First-principles data

Compound & Case & Method & Remark & Ru-C bond length in the transition state (breaking bond) [Å] & TS imaginary mode frequency with a frozen slab (absolute value) [cm^-1] & net charge on the adsorbate at the saddle point (Bader partitioning) [e] & ΔZPE‡ (forward) [eV] \\
\hline
reaction Ru(CH3)Cp(CO)2* → Ru(CH3)Cp(CO)* + CO* on Ru(0001) precovered with 10.1 H per nm² & 1.59 nm² cell & rev-vdW-DF2 & the search may have missed a lower arrangement of the layer & 2.66 & 63 & -0.46 & -0.02 \\
reaction Ru(dmbd)* → Ru* + dmbd* on Al/Ru-terminated RuAl(110) & dmbd: 2,3-dimethylbutadiene & rev-vdW-DF2 & a much lower path may exist; DFT didn't follow the whole path & 2.48 & 12 & -1.21 & -0.03 \\